Q: What does MACE-MPA-0 (machine-learned potential) give for K6Cl5Br (P2/m)?
A: The Voigt–Reuss–Hill shear modulus is 9.03 GPa, the VRH Young's modulus is 22.89 GPa, the ν (Hill average) is 0.267, the longitudinal wave velocity of the polycrystalline aggregate is 3.742 km s⁻¹, the transverse wave speed c_T in a polycrystalline solid is 2.109 km s⁻¹ and the Debye temperature derived from elastic moduli is 216.7 K.

Task: estimate the PET-OMAD-S (machine-learned potential) result for In3AlGa2N6 (Cm).
Answer: Voigt–Reuss–Hill shear modulus 69.13 GPa, VRH Young's modulus 180.1 GPa, highest zone-center phonon frequency of the computed cell 689.9 cm⁻¹ and InGaN2–InAlN2 mixing energy (R3m endmembers as reference) -1.655 meV per atom